[r2SCAN meta-GGA] sodium tin telluride NaSn2Te3 [No. 71]: mass density = 5.733 g/cm³, ⟨dNN⟩ = 3.098 Å, a-axis lattice constant = 4.386 Å, unit cell dimension b = 6.231 Å, cell parameter along the c axis = 13.63 Å, ⟨dNN⟩ (Na site, 6-fold coordination) = 3.194 Å